{"compound": "211 MAX phase Nb2AlC", "system": "Pt dopant on a Nb site (PtNb), site fraction 1/16", "method": "HSE", "energy of substitution [eV]": 2.1}
{"compound": "trigonal Ga5AlN5As", "space_group": "P3", "method": "PET-OMat-S (machine-learned potential)", "Voigt–Reuss–Hill shear modulus [GPa]": 85.10, "Hill Young's modulus EH [GPa]": 212.1, "C11 [GPa]": 260.6, "C12 [GPa]": 84.72, "C13 [GPa]": 67.92, "C33 [GPa]": 289.3}